First-principles data

| Crystal | Case | Method | Remark | Ti 2p3/2 CLS relative to the substrate component [eV] |
|---|---|---|---|---|
| bare anatase-phase TiO₂ (101) substrate | surface Ti atom (bonded to 5 O, and to Br of the adsorbate; 0.8 Å below the adsorbate-free surface's top heavy atom) beside intact adsorbed HBr, areal coverage of 0.86 per square nanometer | PBEsol ΔSCF on r2SCAN+rVV10 geometries | its lab check passed, but had no case like this; at best metastable, as a reacted form is lower; less sure for a transition metal in a compound | -0.07 |
| bare TiN(100) | surface Ti atom (bonded to 5 N, and to Si of the adsorbate; level with the adsorbate-free surface's top heavy atom) beside the adsorbed product of the step SiH2I2 → SiH2I* + I*, coverage 0.86 per nm² | PBEsol ΔSCF on r2SCAN+rVV10 geometries | its lab check passed, but had no case like this; the program warned about the relaxation's electronic state; the product may have lower forms | 0.04 |